DFT results

r2SCAN ΔSCF run on monoclinic ZrO2 (P21/c), Ga on Zr's site next to Nb on Zr's site, charge 0, atom: O with 1 Ga at 2.02 Å, 1 Nb at 2.05 Å and 1 Zr at 2.13 Å, 2.0 Å from the defect (remark: such values missed their lab check) finished: O 1s XPS chemical shift vs. the equivalent site in the defect-free crystal = 0.06 eV, O 1s core-level binding energy shift relative to the average over O sites in the perfect crystal = -0.16 eV, initial-state contribution to the O 1s core-level shift relative to the same site in the perfect crystal = 0.25 eV, core-hole screening component of the oxygen 1s XPS chemical shift vs. the same crystallographic site in the defect-free crystal = -0.19 eV
RPBE//rev-vdW-DF2 run on dissociation of adsorbed HCHO into adsorbed CH2 and O on I-precovered Mo(110) (6.2 I atoms per nm²), 1.12 nm² of surface per periodic cell (remark: not checked against measurements) finished: ΔEr (each adsorbed species calculated separately) = -1.73 eV
r2SCAN+rVV10//rev-vdW-DF2 run on Al(N(CH3)2)(ads) + H(ads) → Al(ads) + HN(CH3)2(ads) on Ni2Al3(10-11) (Al termination) (remark: the same calculation in rev-vdW-DF2 missed its lab check; the saddle is only one stage's, and another may be higher; DFT didn't follow the whole path) finished: Ea relative to separately adsorbed reactants = 1.69 eV
rev-vdW-DF2 with spin-orbit coupling run on a bilayer of GaSe-type GaInS2 (S-Ga-In-S from the bottom) on SnSe2 in AbC AbbA stacking, sites lettered from the bottom, anions in capitals, strained to a common lattice (remark: not checked against measurements) finished: valence band edge Ev at the zone centre relative to the vacuum above the top surface = -6.192 eV, proportion of the valence-band-edge state localised in layer 1 from the bottom = 100 %, proportion of the valence-band-edge state localised in layer 2 from the bottom = 0.00 %, energy of the conduction band bottom at M with the top-side vacuum level set to zero = -5.616 eV, layer-resolved CBM weight (layer 1, numbered bottom to top) = 94 %, layer-resolved CBM weight (layer 2, numbered bottom to top) = 6 %
r2SCAN+rVV10 run on short-circuited W(110)/Pca2_1-Hf0.5Zr0.5O2(001)/W(110) heterostructure, 8 cation planes thick, ordered alloy, bcc W strained to fit the film, abrupt single-domain model, polarization counted from cubic fluorite, with 1 O added for each outermost cation at its top interface, polarized away from the top interface (remark: not checked against measurements) finished: out-of-plane electric field Ez inside the film (negative if antiparallel to P) = 0.0 MV/cm
r2SCAN ΔSCF on HSE06 geometries run on amorphous SiO2 with a monoclinic HfO2(001) overlayer, Hf atom (bonded to 5 O at 1.97 to 2.29 Å; 1.9 Å from the defect's centre; 1.1 Å into the monoclinic HfO2 from the interface) at an O vacancy (charge +1; spin moment 1 μB; 0.7 Å into the monoclinic HfO2 from the interface) in a stack (remark: atoms' shifts narrowly missed their lab check; one small model of the interface; the mean of any spin-split line; the frozen core made Hf's shifts 21% too large in test molecules) finished: Hf 4f core-level shift relative to the mean binding energy inside the defect-free monoclinic HfO2 = 0.14 eV
r2SCAN run on a Si dangling bond (backed by two Si and one O) near the interface of HfSiO4 on Si(001), 0.7 Å into the Si from interface 1, the upper (001) face of Si against HfSiO4, total charge 0, reaction: Si-H → H in one of that atom's back bonds (remark: one path at one site in one model; the same calculation in HSE06 missed its lab check) finished: activation energy of the forward reaction = 1.95 eV
RPBE on r2SCAN geometries run on rearranged form of amorphous Si3N4 with NH2 and NH, one impact of a neutral 5 eV H atom, incident along the normal, aimed at a point 0.1 Å from the highest Si atom, on a line that passes 0.60 Å from H 0.7 Å above the top and 0.66 Å from N at the top, slab at 0 K (remark: not checked against measurements; a longer run might end differently; one trajectory, not a mean; a learned potential made the glass; too near zero to tell its sign) finished: ΔE_lasting = E(relaxed slab with H) + E(whatever left it, at rest) − E(untouched slab) − E(free H) = -0.02 eV